Simulation summary

We ran HSE06 on r2SCAN geometries on an O atom (bonded to 2 In and 1 Ga; 3.58 Å from the defect) at interstitial H (charge -1; as a hydroxyl; nearest metals In at 2.4 Å, In at 2.7 Å, In at 2.7 Å, In at 2.8 Å and In at 3.0 Å) in a-InGaO (In:Ga = 1:2) (remark: such values missed their lab check; a learned potential made the glass; it may ionize in a larger cell; metals trap two of the electrons, and in HSE06 such forms are almost never as stable as charge +1; includes a lasting rearrangement of the glass) and found that its ¹⁷O quadrupole coupling constant (C_Q) is 4.09 MHz. When an O atom (bonded to 2 In, 1 Ga and 1 Zn; to 1 In, 1 Ga and 2 Zn without the defect; 3.54 Å from the defect) at an O vacancy (charge +2; the missing O was bonded to 2 In and 2 Zn; nearest metals In at 2.2 Å, In at 2.4 Å, Zn at 2.7 Å, Zn at 2.9 Å and Zn at 3.1 Å) in amorphous InGaZnO4 (cooled at 270 K/ps) is calculated with HSE06 on r2SCAN geometries (remark: such values missed their lab check; a learned potential made the glass), the ¹⁷O quadrupole coupling constant (C_Q) is -2.28 MHz. We ran r2SCAN meta-GGA on an O atom (bonded to 2 Ga and 2 Zn; 2.66 Å from the defect) at an O vacancy holding one H (charge -1; as H on metal; the missing O was bonded to 2 Ga and 2 Zn; nearest metals Ga at 1.3 Å, Zn at 1.8 Å, Zn at 2.1 Å, Zn at 3.2 Å and Zn at 3.4 Å) in a-GaZnO (Ga:Zn = 1:1) (remark: such values missed their lab check; a learned potential made the glass; metals trap two of the electrons, and in HSE06 such forms are almost never as stable as charge +1) and found that its ¹⁷O quadrupole coupling constant (C_Q) is 2.74 MHz and its electric field gradient asymmetry parameter is 0.68. When an O atom (bonded to 4 In at 2.12 to 2.22 Å) in amorphous In2O3 (defect-free, quenched sample 2) is calculated with LAK on r2SCAN geometries (remark: such values missed their lab check; a learned potential made the glass), the ¹⁷O quadrupole coupling constant (C_Q) is -1.99 MHz. We ran r2SCAN with semicore states on an O atom (bonded to 1 Ga and 2 Zn at 1.86 to 2.00 Å) in a-GaZnO (Ga:Zn = 1:2) (sample 2, generated by quenching, no defect introduced) (remark: such values missed their lab check; a learned potential made the glass; the sign means little, as η is near 1) and found that its ¹⁷O quadrupole coupling constant (C_Q) is 4.59 MHz. When an O atom (bonded to 3 In and 1 Ga; 3.55 Å from the defect) at an O vacancy holding two H (charge +2; as one H on metal and a hydroxyl; the missing O was bonded to 1 In and 2 Zn; nearest metals Zn at 1.9 Å, In at 2.2 Å, Zn at 2.4 Å, In at 3.1 Å and Zn at 3.6 Å) in amorphous In-Ga-Zn oxide (In:Ga:Zn = 2:1:3) is calculated with HSE06 on r2SCAN geometries (remark: such values missed their lab check; a learned potential made the glass), the ¹⁷O quadrupole coupling constant (C_Q) is -3.45 MHz. When an O atom (bonded to 3 In and 1 Zn; 3.14 Å from the defect) at an O vacancy (charge 0; the missing O was bonded to 4 In; nearest metals In at 1.7 Å, In at 1.8 Å, In at 2.5 Å, Zn at 2.9 Å and In at 2.9 Å) in a-InZnO (In:Zn = 1:2) is calculated with r2SCAN meta-GGA (remark: such values missed their lab check; a learned potential made the glass; includes a lasting rearrangement of the glass), the ¹⁷O quadrupole coupling constant (C_Q) is 2.41 MHz and the electric field gradient asymmetry parameter is 0.67. We ran LAK on r2SCAN geometries on an O atom (bonded to 1 In, 1 Ga and 2 Zn; 2.48 Å from the defect) at interstitial H (charge -1; as H on metal; nearest metals Ga at 1.6 Å, Zn at 1.9 Å, Ga at 2.5 Å, Zn at 3.2 Å and Zn at 3.5 Å) in amorphous indium gallium zinc oxide with an atomic ratio of In:Ga:Zn = 1:3:6 (remark: such values missed their lab check; a learned potential made the glass; usually not the lowest form at this charge) and found that its ¹⁷O quadrupole coupling constant (C_Q) is 3.33 MHz. When an O atom (bonded to 1 In and 3 Zn; 2.85 Å from the defect) at an O vacancy holding one H (charge -1; as H on metal; the missing O was bonded to 2 Ga and 1 Zn; nearest metals Ga at 1.6 Å, Zn at 2.0 Å, In at 3.0 Å, Zn at 3.2 Å and Zn at 3.4 Å) in amorphous indium gallium zinc oxide with an atomic ratio of In:Ga:Zn = 1:1:2 is calculated with HSE06 on r2SCAN geometries (remark: such values missed their lab check; a learned potential made the glass; it may ionize in a larger cell; metals trap two of the electrons, and in HSE06 such forms are almost never as stable as charge +1; includes a lasting rearrangement of the glass), the ¹⁷O quadrupole coupling constant (C_Q) is -2.31 MHz. We ran HSE06 on r2SCAN geometries on an O atom (bonded to 2 Ga and 1 Zn at 1.85 to 1.90 Å) in amorphous indium gallium zinc oxide with an atomic ratio of In:Ga:Zn = 1:2:1 (sample 4, generated by quenching, no defect introduced) (remark: such values missed their lab check; a learned potential made the glass) and found that its ¹⁷O quadrupole coupling constant (C_Q) is 5.75 MHz. We ran LAK on r2SCAN geometries on an O atom (bonded to 1 In and 2 Ga; 2.72 Å from the defect) at an O vacancy holding one H (charge -1; as H on metal; the missing O was bonded to 3 In and 1 Zn; nearest metals Ga at 1.6 Å, In at 1.7 Å, In at 2.4 Å, Zn at 3.0 Å and In at 3.6 Å) in amorphous indium gallium zinc oxide with an atomic ratio of In:Ga:Zn = 2:1:1 (remark: such values missed their lab check; a learned potential made the glass; metals trap two of the electrons, and in HSE06 such forms are almost never as stable as charge +1) and found that its ¹⁷O quadrupole coupling constant (C_Q) is 4.38 MHz. When an O atom (bonded to 2 In and 1 Ga; 2.96 Å from the defect) at interstitial H (charge +1; as a hydroxyl; nearest metals Ga at 2.3 Å, Ga at 2.5 Å, In at 2.7 Å, In at 3.1 Å and In at 3.3 Å) in amorphous In-Ga oxide (In:Ga = 2:1) is calculated with LAK on r2SCAN geometries (remark: such values missed their lab check; a learned potential made the glass; includes a lasting rearrangement of the glass), the ¹⁷O quadrupole coupling constant (C_Q) is 4.59 MHz.